Simulation summary

Task: estimate the r2SCAN result for a neutral chromium-on-palladium antisite (CrPd) in Au4 Cr1 Pd4 (I4/mmm) (27 atoms per supercell, pure elements as reference) (remark: not the ground state; doubtful: it includes the strain energy of another functional's geometry).
Answer: formation energy E_f 0.1 eV

Q: What does r²SCAN+rVV10 give for a neutral platinum-on-titanium antisite (PtTi) in Pt1 S1 Te3 Ti1 (P3m1) (24 atoms per supercell, pure elements as reference) (remark: doubtful: it includes the strain energy of another functional's geometry)?
A: The formation energy E_f is 2.5 eV.

Task: estimate the SG4 result for a neutral cadmium-on-tellurium antisite (CdTe) (next to 4 Cd) in Cd5 Se6 Te2 Zn3 (R3m) (48 atoms per supercell, pure elements as reference) (remark: doubtful: it includes the strain energy of another functional's geometry).
Answer: formation energy E_f 2.2 eV

Task: estimate the r²SCAN+rVV10 result for a neutral nickel vacancy defect (VNi) (site 1 of 4) in In1 Ni8 Sc3 (P3m1) (36 atoms per supercell, pure elements as reference).
Answer: formation energy E_f 2.0 eV

Q: What does AM05 give for a neutral copper-on-tellurium antisite (CuTe) in Cu1 Sc6 Te2 (P-62m) (27 atoms per supercell, pure elements as reference) (remark: doubtful: it includes the strain energy of another functional's geometry)?
A: The formation energy E_f is 3.2 eV.

Q: What does HSE06 give for a neutral nickel-on-ruthenium antisite (NiRu) in Al4 Ni1 Pt2 Ru1 (I4/mmm) (32 atoms per supercell, pure elements as reference) (remark: doubtful: it includes the strain energy of another functional's geometry)?
A: The formation energy E_f is 1.0 eV.

Task: estimate the r²SCAN+SOC result for a neutral Nb vacancy in Nb3Pd (Pm-3n) (32-atom cell, Nb-rich) (remark: doubtful: it includes the strain energy of another functional's geometry).
Answer: formation energy E_f 2.5 eV

Task: estimate the optPBE-vdW result for a neutral Mg-on-Al antisite in Mg3Ag4Al (R-3m) (32-atom cell, from the pure elements) (remark: doubtful: it includes the strain energy of another functional's geometry).
Answer: formation energy E_f -0.2 eV